DFT results

PBE+D3(BJ) gives a neutral Va_Cl center (site 3 of 3) in ordered MgCl₁.₅Br₀.₅ (P3m1, trigonal) (24-atom simulation cell) an average nearest-neighbor outward relaxation at the defect site of -0.039 angstrom and a max. displacement of host atoms of 0.040 angstrom.